Simulation summary

Within DFT-PBE, the (010) surface of IrMoO5 (Amm2) (7.9 Å film) is found to have an electron work function of 5.23 eV.
Ta2WCN2 (Amm2) was studied in PET-MAD-S 1.6 (machine-learned potential), where its G$_{H}$ equals 206.3 GPa and its Hill Young's modulus E$_{H}$ equals 498.7 GPa.
Within DFT-PBEsol, K2BrCl (P4/mmm) is found to have a maximum zone-centre vibrational frequency of the computational cell of 141.5 cm⁻¹ and a ΔE$_{mix}$ vs. Fm$\bar{3}$m KCl and Fm$\bar{3}$m KBr of 9.307 meV per atom.
ordered In$_{0.4}$Ga$_{0.2}$Al$_{0.4}$N (R3m) was studied in DFT-HSE06, where its calculated max. energy gap near E$_{F}$ equals 1.874 eV and its calculated HOMO-LUMO energy gap ΔE$_{HL}$ equals 1.874 eV.